First-principles data

α-cristobalite SiO2(101) with 4.9 single silanols per nm², band of the symmetric N-C stretch of CH3 bonded to N (one mode per cell) at the reacting site after the step O-Hf(C5H5)(NMe2)2* → O-HfH(C5H5)(NMe2)* + MeN=CH2 (earlier: HfCp(NMe2)3 binds at O-H and loses NMe2 as HNMe2), 1.6 nm² cell
functional: GGA-PBEsol
remark: such values missed their lab check in r2SCAN+rVV10; the product may have lower forms
harmonic wavenumber: 952 cm-1